Simulation summary

Q: What does rev-vdW-DF2 give for Ta(NH2)(HI)I on N-terminated ε-TaN(10-11) (remark: some starts fell apart, so it may be short-lived)?
A: The r(Ta–N) within the adsorbate is 2.17 Å and the maximum N–H bond distance in the adsorbate is 1.03 Å.